{"compound": "Au₇InO₄", "space_group": "C2/m", "method": "r²SCAN", "remark": "doubtful", "reciprocal of the direction-averaged inverse hole effective mass [m₀]": 0.992}
{"compound": "MoReSe₄", "space_group": "P6̄m2", "method": "PBE+D3(BJ)", "D(E) averaged from about 0.2 eV below to about 0.2 eV above EF [states/eV per atom]": 0.550}
{"compound": "rock-salt ZnO", "space_group": "Fm-3m", "method": "SCAN", "calculated minimum vertical band gap [eV]": 2.904, "measured": "ZnO (wurtzite, P63mc): band gap = 3.2 eV"}
{"compound": "Co2Cu", "space_group": "P4/mmm", "method": "RPBE", "formation enthalpy [eV/atom]": 0.7}
{"compound": "Al₂Nb", "space_group": "Fm3̄m", "method": "r²SCAN", "D(E) averaged from about 0.2 eV below to about 0.2 eV above EF [states/eV per atom]": 0.984, "mean carrier speed at the Fermi energy [10⁵ m/s]": 4.148}
{"compound": "InSe", "system": "free-standing 2D crystal", "method": "rSCAN", "electron affinity [eV]": 4.5}
{"compound": "InN₄Sc₂Y", "space_group": "I4̄m2", "method": "LDA", "calculated energy band gap [eV]": 0.6}
{"compound": "m-B₃Ni₄", "system": "-2% isotropic strain within the (001) plane", "method": "MACE-MPA-0 (machine-learned potential)", "strain-induced change in total energy [meV atom⁻¹]": 9.632, "average of the two in-plane principal stresses (tension taken as positive) [GPa]": -9.521}